Calculated properties

Calculations on a neutral missing Mg atom in H4 K1 Mg1 Rb1 [No. 107] (63-atom supercell, referenced to the pure elements) with PBEsol+D3(BJ) (remark: doubtful: it includes the strain energy of another functional's geometry) yield an E_form of 5.9 eV. With MACE-MPA-0+D3(BJ) (machine-learned potential), we obtain for a neutral missing O atom (next to 2 Be) in Be1 Cs2 O2 [No. 12] (30-atom supercell, referenced to the pure elements) an E_form of 5.6 eV. Calculations on a neutral B-on-Fe antisite in FeAl2B2 [P4/mbm] (40-atom cell, from the pure elements) with vdW-DF2 (remark: doubtful: it includes the strain energy of another functional's geometry) yield an E_form of 3.1 eV. Calculations on a neutral missing Ta atom (next to 8 Ta) in Nb3 Ta10 [No. 2] (26-atom cell, Ta-rich growth conditions) with r2SCAN+SOC (remark: doubtful: it includes the strain energy of another functional's geometry) yield an E_form of 3.0 eV. Calculations on a neutral In-on-Al antisite (site 2 of 2) in In2Al3P5 [I-4m2] (30-atom cell, from the pure elements) with HSE06 hybrid DFT (remark: doubtful: it includes the strain energy of another functional's geometry) yield an E_form of 0.8 eV. With rev-vdW-DF2, we obtain for a neutral missing Sr atom in Al6 Sr1 Zn2 [No. 123] (36-atom supercell, referenced to the pure elements) (remark: doubtful: it includes the strain energy of another functional's geometry) an E_form of 2.4 eV. With BLYP, we obtain for a neutral missing N atom in N1 O1 Zr6 [No. 148] (32-atom supercell, referenced to the pure elements) (remark: doubtful: it includes the strain energy of another functional's geometry) an E_form of 3.9 eV. Calculations on a neutral missing Rh atom in Cu4 Rh1 [No. 87] (30-atom cell, Rh-rich growth conditions) with HSE06 hybrid DFT (remark: doubtful: it includes the strain energy of another functional's geometry) yield an E_form of 0.6 eV.